Relaxed structures from a DFT study of interstitial H in amorphous In-Ga-Sn oxide (In:Ga:Sn = 4:1:1)

They can include metastable forms and reference structures, such as a clean host or a free molecule. Learned potentials proposed many of the starting structures, and made any amorphous part.

A periodic cell (Ga10HIn40O95Sn10, charge +1), relaxed in r2SCAN:
156
Lattice="12.6708 0 0 0 12.6708 0 0 0 12.6708" pbc="T T T"
O 2.925 1.597 0.126
O 7.977 5.993 0.127
In 1.779 10.486 0.121
O 10.576 10.476 0.058
In 12.571 4.216 0.204
In 0.557 7.54 0.214
Ga 3.493 3.361 0.329
In 9.922 7.026 0.268
O 7.756 1.307 0.386
O 5.279 6.215 0.363
In 9.564 2.492 0.591
Sn 6.513 4.535 0.744
O 7.537 10.731 0.673
O 4.979 12.466 0.653
Ga 1.26 1.337 1.043
In 5.341 10.378 1.001
O 5.093 3.1 1.215
O 2.012 3.973 1.196
O 1.288 12.184 1.236
O 2.841 7.103 1.397
O 6.506 8.199 1.54
O 10.299 0.833 1.589
O 11.182 3.47 1.565
O 8.174 3.717 1.597
O 0.148 5.919 1.556
O 0.513 9.256 1.559
O 3.342 10.016 1.608
In 8.502 12.413 1.637
O 9.942 8.046 2.039
In 11.193 10.07 2.072
In 5.32 1.089 2.229
In 5.087 6.902 2.447
Sn 2.032 5.554 2.49
In 7.84 9.478 2.584
O 0.805 1.635 2.822
O 6.404 5.158 2.847
O 9.353 10.897 2.847
In 2.23 8.752 2.877
O 6.066 10.622 2.922
O 7.158 0.533 2.998
In 11.544 4.756 3.102
Ga 8.109 4.551 3.235
O 3.907 5.224 3.186
O 3.749 0.091 3.413
In 11.258 1.14 3.381
In 1.54 12.234 3.371
O 12.06 11.817 3.517
O 9.587 5.473 3.732
O 0.89 4.592 3.845
O 4.332 8.289 3.846
O 1.836 7.013 3.959
O 11.199 9.234 4.044
O 5.594 2.24 4.066
Ga 4.933 3.962 4.059
O 11.815 6.582 4.106
Sn 10.072 7.561 4.078
O 8.106 8.159 4.148
In 4.467 10.671 4.13
O 2.218 10.387 4.311
Ga 7.592 1.586 4.396
O 11.566 2.97 4.483
O 9.46 0.963 4.604
O 8.156 3.337 4.602
In 1.181 2.771 4.771
O 3.31 3.122 5.038
O 1.655 0.71 5.246
In 10.95 10.912 5.174
In 3.966 1.077 5.33
Sn 0.581 6.231 5.405
In 9.97 3.777 5.682
O 5.463 4.723 5.701
In 4.693 7.737 5.806
O 5.995 9.479 5.847
O 4.63 11.814 5.875
O 9.799 7.638 6.093
H 6.986 0.017 6.173
O 11.517 0.147 6.187
O 7.354 0.917 6.189
In 7.865 8.542 6.186
In 1.532 9.922 6.32
O 1.542 4.71 6.377
O 11.578 5.132 6.473
O 9.236 11.2 6.497
Sn 9.519 0.577 6.592
O 1.017 7.755 6.59
O 12.201 10.124 6.625
In 3.616 4.484 6.728
O 3.431 9.237 6.75
Ga 0.543 0.424 6.767
O 8.649 4.959 6.84
Ga 6.858 5.17 6.874
O 6.503 7.015 6.856
O 10.08 2.397 7.24
O 0.941 2.163 7.342
O 3.8 6.551 7.302
Sn 4.99 10.442 7.33
O 4.29 1.583 7.363
In 10.113 6.263 7.617
O 1.514 11.812 7.644
In 0.156 4.081 7.919
O 8.528 9.006 8.092
O 6.662 11.482 8.057
In 2.182 7.51 8.328
In 11.911 9.305 8.462
O 9.139 0.296 8.597
In 5.664 0.594 8.633
O 6.121 4.936 8.569
Sn 8.696 10.977 8.573
In 2.702 1.96 8.667
O 3.501 3.98 8.745
O 11.468 7.365 8.737
O 5.304 8.989 8.785
O 1.393 9.396 8.84
O 1.068 5.798 8.944
In 5.354 6.883 8.916
O 4.033 11.428 8.864
O 11.212 4.205 9.229
In 10.262 2.236 9.299
O 6.931 2.041 9.412
O 10.529 10.481 9.432
O 9.234 6.212 9.644
Sn 2.033 11.24 9.57
O 1.225 3.18 9.876
In 8.313 8.079 9.92
In 5.447 3.527 9.961
O 1.953 0.572 10.082
O 11.691 0.908 10.054
O 3.462 6.722 10.088
O 4.303 1.722 10.184
Sn 2.333 4.913 10.245
In 11.711 6.053 10.345
O 7.779 10.198 10.312
In 5.593 10.332 10.339
O 6.596 7.106 10.588
Ga 0.553 1.643 10.684
O 5.895 12.371 10.746
In 7.724 0.98 11.048
In 8.655 4.774 11.021
O 0.557 11.079 11.015
O 9.289 2.7 11.091
In 11.225 11.691 11.058
O 3.284 11.196 11.338
O 9.188 12.182 11.343
O 3.807 4.245 11.432
O 6.773 3.943 11.524
Sn 4.088 0.346 11.629
O 0.889 5.548 11.575
O 11.529 7.665 11.747
O 1.997 8.584 11.822
O 10.596 5.125 12.02
O 8.563 8.431 12.022
O 5.279 9.034 11.995
Ga 8.781 10.398 12.012
In 3.74 7.523 12.08
O 0.206 2.129 12.418
Ga 6.798 7.527 12.451

A periodic cell (Ga10HIn40O95Sn10, charge +1), relaxed in HSE06:
156
Lattice="12.6708 0 0 0 12.6708 0 0 0 12.6708" pbc="T T T"
O 10.573 10.469 0.041
O 2.935 1.589 0.135
O 7.974 6.004 0.114
In 1.763 10.493 0.125
In 12.617 4.228 0.213
In 9.913 7.02 0.243
In 0.523 7.56 0.217
O 7.798 1.321 0.34
Ga 3.504 3.354 0.326
O 5.292 6.223 0.362
In 9.572 2.524 0.573
Sn 6.511 4.544 0.737
O 7.506 10.747 0.653
O 4.984 12.487 0.673
Ga 1.27 1.32 1.037
In 5.317 10.397 0.994
O 5.106 3.101 1.203
O 2.042 4.001 1.193
O 1.282 12.177 1.256
O 2.913 7.108 1.43
O 11.182 3.539 1.525
O 0.196 5.939 1.548
O 6.496 8.216 1.542
O 10.282 0.889 1.609
O 8.176 3.736 1.565
O 0.5 9.257 1.565
O 3.328 10.032 1.611
In 8.503 12.436 1.588
O 10.034 7.991 2.022
In 11.148 10.011 2.053
In 5.312 1.089 2.259
In 5.087 6.901 2.449
Sn 2.056 5.569 2.489
In 7.778 9.531 2.605
O 0.815 1.635 2.812
O 6.416 5.168 2.828
O 9.329 10.894 2.751
In 2.236 8.756 2.865
O 6.017 10.647 2.92
O 7.179 0.567 2.965
In 11.546 4.77 3.098
Ga 8.117 4.55 3.212
O 3.915 5.219 3.213
O 3.733 0.101 3.437
In 11.244 1.13 3.391
In 1.523 12.236 3.386
O 12.06 11.845 3.575
O 9.588 5.486 3.697
O 0.896 4.601 3.827
O 1.822 7.024 3.936
O 4.343 8.277 3.863
O 11.129 9.261 4.044
O 5.58 2.23 4.074
Ga 4.914 3.945 4.092
O 11.809 6.579 4.126
Sn 10.065 7.557 4.064
O 8.129 8.206 4.13
In 4.431 10.682 4.134
O 2.206 10.384 4.309
Ga 7.633 1.565 4.393
O 11.564 2.973 4.458
O 9.487 0.943 4.636
O 8.2 3.317 4.558
In 1.194 2.768 4.705
O 3.302 3.113 5.065
In 10.992 10.911 5.221
O 1.64 0.736 5.252
In 3.959 1.071 5.355
Sn 0.592 6.236 5.39
In 9.975 3.754 5.688
O 5.457 4.679 5.737
In 4.698 7.757 5.822
O 6.009 9.473 5.873
O 4.627 11.802 5.875
O 9.762 7.584 6.072
H 6.994 0.024 6.185
O 7.383 0.91 6.178
In 7.86 8.511 6.182
O 11.523 0.116 6.271
In 1.544 9.914 6.329
O 1.544 4.731 6.363
O 11.574 5.112 6.468
O 9.254 11.199 6.504
Sn 9.53 0.562 6.617
O 1.057 7.737 6.577
O 12.217 10.049 6.629
In 3.601 4.505 6.738
O 3.444 9.256 6.739
Ga 0.558 0.441 6.789
O 8.642 4.929 6.836
O 6.496 6.996 6.838
Ga 6.852 5.157 6.897
O 10.071 2.384 7.25
O 3.808 6.567 7.314
Sn 4.996 10.444 7.334
O 4.27 1.531 7.39
O 0.943 2.164 7.388
In 10.112 6.239 7.605
O 1.499 11.783 7.638
In 0.173 4.093 7.903
O 8.516 9.002 8.082
O 6.65 11.485 8.066
In 2.18 7.501 8.331
In 11.924 9.281 8.481
O 9.131 0.275 8.604
O 6.114 4.946 8.595
Sn 8.699 10.963 8.558
In 5.63 0.567 8.671
In 2.703 1.97 8.683
O 3.506 3.976 8.741
O 11.463 7.342 8.731
O 5.305 8.987 8.778
O 1.096 5.789 8.936
In 5.344 6.885 8.931
O 1.4 9.381 8.858
O 4.026 11.4 8.879
O 11.239 4.208 9.214
In 10.288 2.259 9.3
O 6.896 2.013 9.43
O 10.538 10.472 9.406
O 9.195 6.209 9.611
Sn 2.026 11.246 9.569
O 1.239 3.189 9.891
In 8.31 8.079 9.911
O 1.915 0.574 10.039
In 5.447 3.516 9.969
O 11.669 0.926 10.098
O 3.459 6.721 10.108
O 4.292 1.709 10.21
Sn 2.339 4.911 10.247
In 11.712 6.042 10.341
O 7.794 10.194 10.296
In 5.622 10.313 10.329
O 6.579 7.162 10.591
Ga 0.55 1.653 10.683
O 5.885 12.346 10.762
In 7.751 0.966 11.021
In 8.649 4.788 11.011
O 0.547 11.076 11.002
In 11.216 11.674 11.035
O 9.287 2.723 11.063
O 9.19 12.166 11.341
O 3.802 4.231 11.423
O 3.238 11.239 11.353
O 6.769 3.979 11.514
Sn 4.103 0.34 11.65
O 0.88 5.54 11.555
O 11.526 7.653 11.732
O 1.993 8.576 11.875
O 10.578 5.145 11.987
O 8.561 8.431 12.011
O 5.246 9.065 11.996
Ga 8.773 10.392 12.016
In 3.741 7.535 12.093
O 0.24 2.144 12.422
Ga 6.801 7.531 12.46

A periodic cell (Ga10HIn40O95Sn10, charge -1), relaxed in r2SCAN:
156
Lattice="12.6708 0 0 0 12.6708 0 0 0 12.6708" pbc="T T T"
O 10.564 10.477 0.038
O 2.888 1.583 0.142
In 1.747 10.499 0.105
In 12.557 4.206 0.212
O 7.936 6.023 0.178
In 0.59 7.527 0.22
O 7.736 1.313 0.331
Ga 3.456 3.342 0.317
In 9.907 7.039 0.285
In 9.546 2.502 0.522
O 5.25 6.288 0.507
O 7.524 10.746 0.666
O 4.936 12.49 0.728
Sn 6.445 4.559 0.761
Ga 1.234 1.326 1.025
In 5.31 10.407 1.002
O 5.057 3.091 1.21
O 1.986 3.972 1.202
O 1.208 12.18 1.239
O 2.627 7.112 1.302
O 10.308 0.841 1.507
O 8.162 3.722 1.508
O 0.479 9.269 1.547
O 3.297 10.039 1.544
O 11.162 3.443 1.572
O 0.089 5.893 1.562
O 6.532 8.247 1.606
In 8.498 12.446 1.582
O 9.975 8.09 2.031
In 11.177 10.076 2.06
In 5.346 1.102 2.265
Sn 2.039 5.563 2.482
In 7.816 9.585 2.624
In 5.244 6.967 2.696
O 0.792 1.649 2.806
O 9.363 10.954 2.809
O 6.409 5.034 2.866
In 2.192 8.787 2.862
O 6.041 10.717 2.922
O 7.22 0.603 2.983
In 11.53 4.786 3.081
Ga 8.165 4.519 3.157
O 3.919 5.257 3.184
In 11.239 1.174 3.311
O 3.725 0.096 3.421
In 1.499 12.251 3.373
O 12.033 11.858 3.52
O 9.573 5.565 3.571
O 0.883 4.607 3.834
O 4.155 8.533 3.777
O 1.828 7.015 3.948
O 11.19 9.267 4.049
O 5.607 2.233 4.088
Ga 4.982 3.986 4.061
O 11.8 6.582 4.15
Sn 10.074 7.591 4.068
In 4.417 10.692 4.129
O 8.151 8.279 4.172
O 2.116 10.428 4.319
Ga 7.639 1.58 4.444
O 11.578 2.976 4.462
O 8.307 3.32 4.506
H 5.775 6.768 4.549
O 9.521 0.906 4.591
In 1.185 2.788 4.744
O 3.312 3.134 4.994
O 1.643 0.745 5.247
In 10.976 10.946 5.19
In 3.943 1.088 5.31
Sn 0.598 6.208 5.402
In 10.018 3.724 5.715
In 4.716 7.717 5.721
O 5.538 4.527 5.796
O 5.994 9.452 5.883
O 4.548 11.797 5.911
O 9.757 7.533 6.08
In 7.853 8.492 6.227
O 11.544 0.118 6.267
O 7.526 1.145 6.255
In 1.528 9.904 6.326
O 1.559 4.671 6.363
O 11.605 5.091 6.488
O 9.265 11.206 6.52
Sn 9.525 0.579 6.593
O 1.026 7.726 6.586
O 12.184 10.056 6.618
In 3.642 4.446 6.731
Ga 0.575 0.435 6.801
O 3.426 9.171 6.771
O 8.68 4.848 6.893
Ga 6.888 5.128 6.939
O 6.604 6.969 7.027
O 4.405 1.637 7.314
O 10.225 2.356 7.266
O 3.847 6.52 7.264
O 1.034 2.135 7.414
Sn 4.97 10.421 7.353
In 10.119 6.211 7.634
O 1.523 11.769 7.622
In 6.282 0.841 7.882
In 0.207 4.054 7.945
O 8.609 8.992 8.097
O 6.643 11.458 8.105
In 2.235 7.512 8.295
In 11.894 9.283 8.471
O 9.03 0.316 8.604
O 6.147 4.895 8.635
Sn 8.704 10.964 8.565
In 2.839 1.9 8.707
O 11.461 7.34 8.744
O 3.512 3.965 8.757
O 5.419 8.967 8.789
O 1.36 9.362 8.84
O 1.109 5.8 8.92
In 5.37 6.86 8.921
O 3.964 11.242 8.922
O 11.232 4.23 9.229
In 10.253 2.279 9.322
O 6.921 2.061 9.396
O 10.552 10.531 9.409
Sn 2.02 11.199 9.576
O 9.206 6.221 9.652
O 1.246 3.192 9.891
In 8.232 8.074 9.91
O 1.914 0.548 10.012
In 5.424 3.495 9.985
O 11.665 0.935 10.068
O 3.473 6.741 10.083
Sn 2.337 4.928 10.25
O 7.788 10.195 10.303
In 5.572 10.384 10.309
O 4.23 1.825 10.352
In 11.686 6.054 10.369
O 6.574 7.057 10.646
Ga 0.563 1.648 10.651
O 5.898 12.335 10.889
In 7.652 0.914 11
In 8.58 4.822 11.044
O 0.528 11.078 11.003
O 9.227 2.739 11.057
In 11.21 11.713 11.06
O 9.173 12.186 11.345
O 3.241 11.248 11.38
O 6.721 3.974 11.546
O 3.788 4.343 11.494
O 0.854 5.54 11.562
Sn 4.13 0.35 11.655
O 11.534 7.656 11.775
O 1.993 8.609 11.774
O 10.544 5.127 12.034
O 8.545 8.43 12.02
O 5.294 9.046 12.003
Ga 8.767 10.391 12.006
In 3.733 7.543 12.112
O 0.19 2.126 12.392
Ga 6.77 7.562 12.505

A periodic cell (Ga10HIn40O95Sn10, charge -1), relaxed in HSE06:
156
Lattice="12.6708 0 0 0 12.6708 0 0 0 12.6708" pbc="T T T"
O 10.563 10.47 0.023
In 1.743 10.508 0.107
O 2.908 1.58 0.156
In 12.611 4.21 0.221
O 7.929 6.033 0.172
In 0.59 7.537 0.231
O 7.775 1.315 0.292
Ga 3.469 3.341 0.317
In 9.907 7.04 0.26
In 9.546 2.527 0.512
O 5.253 6.298 0.516
O 7.507 10.759 0.657
O 4.95 12.515 0.74
Sn 6.447 4.573 0.758
Ga 1.251 1.311 1.023
In 5.299 10.432 0.996
O 5.07 3.103 1.206
O 2.014 3.993 1.205
O 2.642 7.118 1.306
O 1.213 12.173 1.26
O 10.283 0.897 1.548
O 11.16 3.511 1.519
O 8.156 3.733 1.494
O 3.295 10.049 1.542
O 0.121 5.9 1.56
O 6.534 8.253 1.616
O 0.476 9.272 1.551
In 8.497 12.464 1.559
O 10.043 8.04 2.019
In 11.144 10.019 2.04
In 5.337 1.108 2.29
Sn 2.051 5.578 2.481
In 7.772 9.623 2.645
In 5.249 6.971 2.701
O 9.349 10.945 2.736
O 0.8 1.648 2.798
O 6.414 5.035 2.867
In 2.2 8.792 2.85
O 6.008 10.731 2.922
O 7.229 0.63 2.967
In 11.53 4.796 3.07
Ga 8.17 4.512 3.151
O 3.921 5.267 3.199
In 11.226 1.158 3.341
O 3.717 0.103 3.441
In 1.486 12.254 3.388
O 9.574 5.569 3.543
O 12.035 11.881 3.575
O 0.885 4.615 3.822
O 4.154 8.535 3.78
O 1.809 7.026 3.928
O 11.133 9.284 4.047
O 5.592 2.236 4.091
Ga 4.985 3.993 4.073
Sn 10.065 7.584 4.06
In 4.391 10.696 4.13
O 11.786 6.571 4.172
O 8.164 8.306 4.162
O 2.107 10.428 4.315
Ga 7.667 1.565 4.449
O 11.571 2.979 4.439
O 8.337 3.303 4.487
O 9.532 0.891 4.626
H 5.769 6.767 4.557
In 1.199 2.786 4.684
O 3.304 3.13 5.016
In 11.007 10.94 5.225
O 1.631 0.767 5.251
In 3.936 1.085 5.324
Sn 0.604 6.214 5.389
In 10.025 3.702 5.728
In 4.715 7.728 5.726
O 5.525 4.524 5.813
O 5.997 9.437 5.904
O 4.538 11.778 5.908
O 9.727 7.496 6.064
In 7.843 8.46 6.221
O 11.544 0.101 6.329
O 7.532 1.127 6.255
In 1.538 9.902 6.327
O 1.558 4.697 6.352
O 11.596 5.071 6.495
O 9.281 11.199 6.524
Sn 9.527 0.561 6.62
O 1.048 7.713 6.578
O 12.2 10.006 6.616
In 3.627 4.469 6.73
Ga 0.583 0.45 6.816
O 3.428 9.178 6.761
O 8.673 4.834 6.882
Ga 6.882 5.12 6.958
O 6.598 6.955 7.033
O 4.403 1.584 7.327
O 10.191 2.343 7.287
O 3.849 6.534 7.269
O 1.037 2.139 7.445
Sn 4.965 10.416 7.356
In 10.114 6.196 7.624
O 1.509 11.751 7.616
In 6.29 0.828 7.875
In 0.229 4.069 7.936
O 8.583 8.983 8.088
O 6.631 11.45 8.102
In 2.235 7.511 8.294
In 11.909 9.26 8.474
O 9.012 0.279 8.607
Sn 8.702 10.941 8.552
In 2.849 1.908 8.713
O 3.514 3.959 8.744
O 6.132 4.894 8.65
O 11.446 7.324 8.747
O 5.409 8.963 8.787
O 1.135 5.798 8.916
In 5.367 6.86 8.928
O 1.362 9.353 8.853
O 3.953 11.206 8.934
O 11.265 4.233 9.227
In 10.287 2.31 9.335
O 6.897 2.027 9.408
O 10.559 10.512 9.382
O 9.158 6.215 9.614
Sn 2.015 11.206 9.572
O 1.26 3.199 9.898
In 8.224 8.071 9.904
O 1.894 0.552 9.973
In 5.43 3.481 9.994
O 11.654 0.949 10.103
O 3.474 6.739 10.098
Sn 2.346 4.925 10.247
O 7.796 10.188 10.291
In 5.586 10.372 10.299
O 4.229 1.816 10.364
In 11.695 6.051 10.372
Ga 0.569 1.655 10.646
O 6.556 7.099 10.649
O 5.898 12.311 10.907
In 7.667 0.882 10.98
O 9.233 2.763 11.042
In 8.575 4.835 11.038
O 0.528 11.086 10.993
In 11.204 11.688 11.031
O 9.181 12.167 11.336
O 3.21 11.291 11.389
O 6.716 4.008 11.54
O 3.783 4.326 11.482
O 0.854 5.529 11.548
Sn 4.147 0.35 11.666
O 11.553 7.647 11.776
O 1.995 8.615 11.803
O 10.518 5.164 11.995
O 8.545 8.43 12.012
O 5.277 9.07 12.012
Ga 8.761 10.387 12.01
In 3.736 7.561 12.115
O 0.232 2.136 12.394
Ga 6.771 7.569 12.514

A periodic cell (Ga10HIn40O95Sn10, charge +1), relaxed in r2SCAN:
156
Lattice="12.6708 0 0 0 12.6708 0 0 0 12.6708" pbc="T T T"
O 7.961 6.012 0.134
O 10.526 10.543 0.105
O 2.942 1.575 0.152
In 12.587 4.201 0.217
In 0.557 7.551 0.232
In 1.833 10.493 0.171
O 7.813 1.226 0.331
Ga 3.477 3.348 0.314
In 9.901 7.043 0.277
O 5.271 6.231 0.385
In 9.559 2.471 0.566
Sn 6.492 4.545 0.744
O 7.554 10.735 0.687
O 5.009 12.478 0.66
Ga 1.281 1.324 1.047
In 5.359 10.396 1.011
O 5.079 3.108 1.216
O 2.009 3.969 1.211
O 1.268 12.174 1.263
O 2.834 7.107 1.423
O 10.313 0.812 1.556
O 11.171 3.463 1.556
O 8.156 3.698 1.552
O 0.146 5.92 1.563
O 6.51 8.208 1.558
O 0.51 9.257 1.584
O 3.369 10.041 1.699
In 8.506 12.406 1.688
O 9.896 8.086 2.047
In 11.186 10.074 2.1
In 5.315 1.105 2.231
Sn 2.03 5.551 2.507
In 5.085 6.913 2.461
In 7.85 9.475 2.603
O 0.796 1.632 2.822
O 6.404 5.152 2.843
In 2.213 8.736 2.902
O 6.083 10.643 2.94
O 9.35 10.904 2.909
O 7.164 0.586 2.996
In 11.524 4.77 3.088
Ga 8.123 4.545 3.186
O 3.908 5.239 3.202
O 3.732 0.093 3.395
In 11.252 1.146 3.351
In 1.508 12.223 3.384
O 12.039 11.815 3.521
O 9.571 5.523 3.642
O 0.866 4.596 3.844
O 4.336 8.294 3.866
O 1.829 7.003 3.995
O 5.582 2.24 4.086
Ga 4.936 3.966 4.054
O 11.794 6.584 4.12
Sn 10.047 7.563 4.102
O 11.176 9.232 4.071
In 4.435 10.68 4.086
O 8.094 8.203 4.206
O 2.183 10.376 4.32
Ga 7.59 1.589 4.44
O 11.557 2.965 4.468
O 8.225 3.333 4.534
O 9.477 0.911 4.582
In 1.16 2.769 4.751
O 3.285 3.127 5.006
In 10.898 10.938 5.168
O 1.632 0.71 5.25
In 3.911 1.076 5.292
Sn 0.551 6.21 5.421
In 9.977 3.736 5.693
O 5.463 4.715 5.705
In 4.712 7.722 5.812
O 5.964 9.503 5.915
O 4.47 11.777 5.885
O 9.763 7.569 6.121
O 11.514 0.133 6.224
O 7.474 1.096 6.246
In 7.87 8.572 6.25
In 1.479 9.914 6.302
O 1.529 4.689 6.379
O 11.572 5.091 6.479
Sn 9.507 0.598 6.583
O 0.924 7.744 6.622
O 12.152 10.117 6.606
O 9.214 11.217 6.57
In 3.606 4.454 6.722
Ga 0.545 0.414 6.801
O 3.347 9.144 6.779
O 8.632 4.881 6.852
Ga 6.852 5.166 6.883
O 6.521 7.015 6.874
H 7.071 11.541 6.909
O 4.375 1.668 7.288
O 10.181 2.377 7.264
O 3.798 6.525 7.286
Sn 4.827 10.421 7.342
O 1.011 2.124 7.4
In 10.09 6.186 7.644
O 1.5 11.762 7.644
O 6.677 11.543 7.806
In 6.249 1.009 7.915
In 0.173 4.04 7.936
O 8.645 9.049 8.12
In 2.176 7.504 8.302
In 11.905 9.21 8.398
O 9.027 0.34 8.596
O 6.093 4.932 8.568
In 2.816 1.91 8.704
O 3.494 3.973 8.747
Sn 8.872 10.991 8.732
O 11.41 7.314 8.771
O 5.376 9.001 8.759
O 1.061 5.79 8.939
In 5.324 6.88 8.912
O 1.345 9.356 8.881
O 3.956 11.284 8.925
O 11.211 4.22 9.233
In 10.285 2.249 9.328
O 6.969 2.138 9.422
O 10.684 10.488 9.458
O 9.136 6.189 9.619
Sn 1.998 11.195 9.599
O 1.234 3.174 9.891
In 8.228 8.061 9.887
In 5.421 3.553 9.995
O 1.96 0.541 10.054
O 11.692 0.898 10.092
O 3.441 6.738 10.07
Sn 2.32 4.911 10.241
O 4.261 1.841 10.307
O 7.7 10.18 10.266
In 11.722 6.047 10.376
In 5.481 10.343 10.362
O 6.533 7.099 10.608
Ga 0.582 1.628 10.68
O 5.911 12.351 10.732
In 7.68 0.906 10.998
In 8.646 4.766 11.032
O 9.272 2.689 11.087
O 0.594 11.09 11.098
In 11.274 11.686 11.13
O 9.172 12.068 11.112
O 3.31 11.208 11.386
O 6.763 3.95 11.535
O 3.788 4.341 11.478
Sn 4.156 0.356 11.604
O 0.88 5.551 11.583
O 11.523 7.675 11.777
O 2.022 8.592 11.868
O 10.579 5.138 12.022
O 8.549 8.44 11.987
O 5.262 9.03 12.022
Ga 8.749 10.388 11.995
In 3.739 7.485 12.082
O 0.229 2.116 12.418
Ga 6.782 7.543 12.463

A periodic cell (Ga10HIn40O95Sn10, charge +1), relaxed in HSE06:
156
Lattice="12.6708 0 0 0 12.6708 0 0 0 12.6708" pbc="T T T"
O 7.951 6.03 0.126
O 10.543 10.52 0.087
O 2.954 1.569 0.166
In 12.653 4.207 0.233
In 0.522 7.573 0.235
In 1.82 10.5 0.175
O 7.835 1.253 0.289
Ga 3.492 3.34 0.314
In 9.892 7.047 0.251
O 5.279 6.242 0.384
In 9.56 2.51 0.543
Sn 6.493 4.56 0.739
O 7.527 10.75 0.661
O 5.009 12.497 0.685
Ga 1.293 1.303 1.042
In 5.339 10.415 1.002
O 5.095 3.114 1.209
O 2.042 3.997 1.214
O 1.26 12.163 1.282
O 11.175 3.539 1.504
O 8.156 3.719 1.529
O 2.904 7.113 1.46
O 10.286 0.878 1.581
O 0.196 5.942 1.556
O 6.497 8.228 1.56
O 0.499 9.26 1.593
In 8.499 12.436 1.632
O 3.358 10.058 1.711
O 9.973 8.05 2.027
In 11.145 10.035 2.088
In 5.314 1.11 2.257
Sn 2.053 5.568 2.512
In 5.083 6.914 2.463
In 7.796 9.529 2.615
O 0.797 1.627 2.81
O 6.412 5.164 2.828
O 9.324 10.912 2.808
In 2.211 8.737 2.89
O 6.038 10.668 2.936
O 7.186 0.62 2.971
In 11.522 4.784 3.079
Ga 8.128 4.549 3.17
O 3.915 5.237 3.237
O 3.711 0.102 3.413
In 11.231 1.134 3.366
In 1.485 12.223 3.398
O 9.572 5.541 3.595
O 12.03 11.837 3.573
O 0.867 4.604 3.825
O 4.341 8.285 3.882
O 1.811 7.012 3.977
O 5.57 2.229 4.091
Ga 4.918 3.948 4.087
O 11.783 6.578 4.138
Sn 10.038 7.562 4.078
O 11.111 9.259 4.072
In 4.39 10.689 4.07
O 8.11 8.244 4.179
O 2.158 10.37 4.32
Ga 7.627 1.58 4.436
O 11.552 2.967 4.444
O 8.266 3.322 4.503
O 9.498 0.9 4.622
In 1.167 2.766 4.684
O 3.272 3.112 5.028
In 10.951 10.928 5.226
O 1.61 0.732 5.255
In 3.889 1.062 5.309
Sn 0.555 6.211 5.409
In 9.985 3.711 5.709
O 5.457 4.654 5.747
In 4.708 7.738 5.824
O 5.971 9.492 5.94
O 4.44 11.749 5.877
O 9.723 7.525 6.087
O 7.491 1.096 6.243
In 7.854 8.531 6.231
O 11.517 0.1 6.312
In 1.488 9.9 6.309
O 1.528 4.702 6.361
O 11.569 5.073 6.482
Sn 9.512 0.581 6.612
O 0.966 7.721 6.61
O 12.167 10.039 6.63
O 9.232 11.209 6.568
In 3.587 4.469 6.729
Ga 0.56 0.427 6.827
O 8.63 4.862 6.848
O 6.506 6.99 6.845
O 3.35 9.147 6.787
Ga 6.849 5.151 6.906
H 7.036 11.54 6.89
O 4.366 1.608 7.302
O 10.154 2.36 7.289
O 3.809 6.532 7.295
Sn 4.823 10.418 7.344
O 1.018 2.12 7.447
In 10.089 6.184 7.624
O 1.49 11.734 7.644
O 6.646 11.552 7.783
In 6.259 1.014 7.889
In 0.198 4.051 7.927
O 8.622 9.024 8.098
In 2.184 7.496 8.302
In 11.939 9.195 8.452
O 9.008 0.291 8.605
O 6.098 4.941 8.599
In 2.828 1.914 8.722
O 3.506 3.965 8.742
Sn 8.884 10.952 8.684
O 11.417 7.293 8.762
O 5.387 8.996 8.751
O 1.099 5.78 8.927
In 5.32 6.879 8.926
O 1.362 9.338 8.911
O 3.952 11.24 8.944
O 11.253 4.215 9.229
In 10.317 2.279 9.343
O 6.938 2.101 9.43
O 10.681 10.479 9.443
O 9.101 6.192 9.577
Sn 2.001 11.2 9.603
O 1.258 3.179 9.904
In 8.226 8.065 9.883
O 1.934 0.54 10.019
In 5.423 3.538 10.006
O 11.681 0.915 10.127
O 3.445 6.738 10.09
Sn 2.33 4.908 10.242
O 7.734 10.194 10.238
O 4.26 1.827 10.331
In 5.515 10.328 10.349
In 11.718 6.034 10.375
O 6.523 7.152 10.61
Ga 0.587 1.637 10.676
O 5.911 12.319 10.773
In 7.695 0.875 10.975
In 8.63 4.792 11.017
O 9.27 2.723 11.063
O 0.586 11.083 11.083
In 11.268 11.676 11.115
O 9.191 12.079 11.169
O 3.272 11.247 11.403
O 6.755 3.992 11.526
O 3.783 4.324 11.47
Sn 4.175 0.349 11.624
O 0.869 5.538 11.561
O 11.524 7.67 11.757
O 2.019 8.584 11.923
O 10.539 5.176 11.984
O 8.546 8.449 11.975
O 5.234 9.06 12.022
Ga 8.755 10.391 12
In 3.742 7.497 12.095
O 0.266 2.127 12.42
Ga 6.783 7.552 12.471
